[PBEsol] K4Ta3BiO12 (space group Im-3m, cubic), neutral oxygen vacancy defect (next to 2 Ta), 40-atom simulation cell, with respect to the elemental phases (remark: doubtful: the cell's symmetry or starting geometry may have kept it from a lower structure): energy of formation = 3.42 eV
[PBEsol] hexagonal promethium sesquioxide, neutral oxygen vacancy defect (6-fold site), oxygen-rich, 30 atoms/cell: energy of formation = 6.26 eV
[PBEsol+D3(BJ)] zinc diarsenide (space group I4122, tetragonal), neutral arsenic interstitial, arsenic-rich, 24 atoms/cell (remark: doubtful: it includes the strain energy of another functional's geometry): energy of formation = 1.27 eV
[HSE06] CdHg2ZnS4 (space group R3m), neutral S vacancy (next to 3 Cd and 1 Hg), 32-atom cell, from the pure elements (remark: doubtful: it includes the strain energy of another functional's geometry): energy of formation = 2.14 eV